Computed values

elpasolite Na$_{2}$LiAlH$_{6}$, -1% uniaxial strain along [110]; PBEsol (remark: doubtful); hole conductivity effective mass (directional harmonic mean) 0.594 m0
Cd$_{3}$ZnS$_{2}$Se$_{2}$ in R3m, #160; PBEsol; hole conductivity effective mass (directional harmonic mean) 0.213 m0
CsLuHf$_{2}$O$_{6}$ in Amm2, #38, at 1.5 GPa; PBEsol; hole conductivity effective mass (directional harmonic mean) 1.685 m0
mercury thiogallate in P$\bar{4}$2m, #111; LDA (remark: doubtful); hole conductivity effective mass (directional harmonic mean) 0.882 m0
InAl$_{2}$P$_{3}$ in P3m1, #156; PBE+D3; hole conductivity effective mass (directional harmonic mean) 0.307 m0
NaCuS in P4/nmm, #129, +3% biaxial strain in the (001) plane, other dimensions held; r2SCAN; hole conductivity effective mass (directional harmonic mean) 0.515 m0; E$_{strain}$ 10.73 meV atom⁻¹; average in-plane stress (tensile positive) 3.307 GPa
WMoO$_{4}$ in Cm, #8, at 1 GPa; rev-vdW-DF2; hole conductivity effective mass (directional harmonic mean) 0.454 m0
GeSiO$_{4}$ in C222$_{1}$, #20, -1% uniaxial strain along [001]; PBE; hole conductivity effective mass (directional harmonic mean) 2.598 m0
HgBe$_{2}$S$_{2}$Se in Imm2, #44; PBEsol; hole conductivity effective mass (directional harmonic mean) 0.710 m0
Al$_{3}$PAs$_{2}$ in P3m1, #156, on the lattice of Ga3PAs2; PBEsol; hole conductivity effective mass (directional harmonic mean) 0.273 m0; polycrystalline shear modulus in the Voigt-Reuss-Hill approximation 41.47 GPa; Hill-averaged Young's modulus 106.3 GPa; elastic modulus C$_{11}$ 145.1 GPa; elastic modulus C$_{12}$ 53.94 GPa
La$_{2}$Mn$_{2}$O$_{7}$ in Fd$\bar{3}$m, #227, on the lattice of Y2Mn2O7; r²SCAN+rVV10; hole conductivity effective mass (directional harmonic mean) 2.132 m0; maximum spin magnetic moment on a single atom 2.462 μ_B
TlPbI3 in Cmcm; PBEsol; hole conductivity effective mass (directional harmonic mean) 0.814 m0
Mg$_{2}$TiGeO$_{6}$ in R3, #146; RPBE; hole conductivity effective mass (directional harmonic mean) 1.751 m0
Ge$_{4}$SSe$_{2}$Te in Pm, #6, +1.5% uniaxial strain along [010]; GLLB-SC; hole conductivity effective mass (directional harmonic mean) 0.344 m0
MgZn$_{4}$O$_{5}$ in R3m, #160, +4.5% biaxial strain in the (0001) plane; PBE; hole conductivity effective mass (directional harmonic mean) 0.602 m0; E$_{strain}$ 34.82 meV atom⁻¹; average in-plane stress (tensile positive) 9.725 GPa
Li$_{2}$TaNbO$_{6}$ in R$\bar{3}$, #148; PBEsol; hole conductivity effective mass (directional harmonic mean) 1.687 m0; polycrystalline shear modulus in the Voigt-Reuss-Hill approximation 99.42 GPa; Hill-averaged Young's modulus 243.9 GPa; elastic modulus C$_{11}$ 270.4 GPa; elastic modulus C$_{12}$ 51.78 GPa
Pb2ZrGeN4 in Cm, -2% biaxial strain in the (100) plane; LDA; hole conductivity effective mass (directional harmonic mean) 0.627 m0; E$_{strain}$ 6.602 meV atom⁻¹; average in-plane stress (tensile positive) -3.418 GPa
CaSrZr$_{2}$O$_{6}$ in P4/mmm, #123; r2SCAN (remark: doubtful); hole conductivity effective mass (directional harmonic mean) 1.281 m0
spinel Y$_{2}$CdS$_{4}$ in Fd$\bar{3}$m, #227, at 1 GPa; r²SCAN+D3(BJ)-ATM; hole conductivity effective mass (directional harmonic mean) 0.559 m0
tetragonal BiOBr in P4/nmm, +1.5% uniaxial strain along [100], other dimensions held; rev-vdW-DF2 (remark: doubtful); hole conductivity effective mass (directional harmonic mean) 1.191 m0
germanium difluoride in Pnma, #62; revPBE+D3(BJ) (remark: doubtful); hole conductivity effective mass (directional harmonic mean) 6.789 m0
Cd$_{3}$SnS$_{2}$Se$_{2}$ in P3m1, #156; RPBE (remark: doubtful); hole conductivity effective mass (directional harmonic mean) 1.504 m0
Ca$_{2}$TiSiO$_{6}$ in P4/mmm, #123, +0.5% uniaxial strain along [110]; PBEsol (remark: doubtful); hole conductivity effective mass (directional harmonic mean) 1.061 m0
TiPtS$_{4}$ in P2/m, #10; r2SCAN; hole conductivity effective mass (directional harmonic mean) 0.477 m0
TaNbO$_{5}$ in P2/m, #10, at 20 GPa; r2SCAN; hole conductivity effective mass (directional harmonic mean) 2.574 m0
Pb$_{2}$AlBiO$_{6}$ in Fm$\bar{3}$m, #225; r2SCAN (remark: doubtful); hole conductivity effective mass (directional harmonic mean) 1.382 m0
Li$_{2}$HfWO$_{6}$ in P4/m, #83; revPBE; hole conductivity effective mass (directional harmonic mean) 1.804 m0
Sc$_{2}$InN$_{3}$ in Immm, #71, -3% uniaxial strain along [010]; PBEsol; hole conductivity effective mass (directional harmonic mean) 0.456 m0
Cs$_{2}$ZrBr$_{3}$I$_{3}$ in R3m, #160, +2% biaxial strain in the (0001) plane; PBEsol; hole conductivity effective mass (directional harmonic mean) 0.752 m0; E$_{strain}$ 1.891 meV atom⁻¹; average in-plane stress (tensile positive) 0.360 GPa
Al$_{5}$P$_{3}$As$_{2}$ in I$\bar{4}$m2, #119; PBEsol; hole conductivity effective mass (directional harmonic mean) 0.321 m0; polycrystalline shear modulus in the Voigt-Reuss-Hill approximation 43.15 GPa; Hill-averaged Young's modulus 109.9 GPa; elastic modulus C$_{11}$ 147.4 GPa; elastic modulus C$_{12}$ 34.44 GPa
gamma-tin nitride; PBE (remark: doubtful); hole conductivity effective mass (directional harmonic mean) 0.820 m0
KLaHfTiO$_{6}$ in F$\bar{4}$3m, #216, at 12 GPa; r2SCAN (remark: doubtful); hole conductivity effective mass (directional harmonic mean) 1.261 m0